DFT results

Task: estimate the HSE06 on r2SCAN geometries result for an O atom (bonded to 2 In and 1 Zn at 1.90 to 2.07 Å) in amorphous InGaZnO4 of low density (5.53 g/cm³) (defect-free, quenched sample 8) (remark: such values missed their lab check; a learned potential made the glass).
Answer: electric quadrupole coupling constant C_Q of the O-17 nucleus 5.46 MHz

Q: What does LAK on r2SCAN geometries give for an O atom (bonded to 1 In and 2 Ga; to 2 In and 2 Ga without the defect; 2.99 Å from the defect) at interstitial H (charge -1; as a hydroxyl; nearest metals Ga at 2.4 Å, Ga at 2.5 Å, Ga at 2.5 Å, Ga at 2.8 Å and In at 2.9 Å) in a-InGaO (In:Ga = 1:1) (remark: such values missed their lab check; a learned potential made the glass; it may ionize in a larger cell; metals trap two of the electrons, and in HSE06 such forms are almost never as stable as charge +1; includes a lasting rearrangement of the glass)?
A: The electric quadrupole coupling constant C_Q of the O-17 nucleus is 4.38 MHz.

Task: estimate the HSE06 on r2SCAN geometries result for an O atom (bonded to 2 In, 1 Ga and 1 Zn; 3.69 Å from the defect) at interstitial H (charge +1; as a hydroxyl; nearest metals Zn at 2.4 Å, In at 2.7 Å, Ga at 2.8 Å, In at 2.8 Å and Zn at 3.0 Å) in amorphous indium gallium zinc oxide with an atomic ratio of In:Ga:Zn = 5:1:3 (remark: such values missed their lab check; a learned potential made the glass).
Answer: electric quadrupole coupling constant C_Q of the O-17 nucleus -1.24 MHz

Q: What does LAK on r2SCAN geometries give for an O atom (bonded to 4 In; 3.68 Å from the defect) at an O vacancy (charge 0; the missing O was bonded to 3 In; nearest metals In at 1.7 Å, In at 2.1 Å, In at 2.3 Å, In at 3.3 Å and In at 4.0 Å) in amorphous In2O3 (remark: such values missed their lab check; a learned potential made the glass; the structure isn't a minimum in HSE06; it may ionize in a larger cell)?
A: The electric quadrupole coupling constant C_Q of the O-17 nucleus is 4.25 MHz.